An In atom (neighbours O at 2.08, 2.12, 2.13, 2.15, 2.22 and 2.25 Å; nearest metal Ga at 2.93 Å; 6.33 Å from the defect) at an O vacancy holding one H (charge 0; as H on metal; the missing O was bonded to 1 In and 2 Ga; nearest metals Ga at 1.8 Å, Ga at 2.2 Å, In at 2.4 Å, In at 3.2 Å and In at 3.7 Å) in a-InGaZnO4 obtained at a quenching rate of 3 K ps⁻¹ was studied in LAK on r2SCAN geometries (remark: a learned potential made the glass; it may ionize in a larger cell; this form is never the stable one in HSE06), where its net s spin on the atom (in its PAW sphere) equals 0.004 electrons, its net p spin on the atom (in its PAW sphere) equals 0.001 electrons and its net d spin on the atom (in its PAW sphere) equals 0.000 electrons.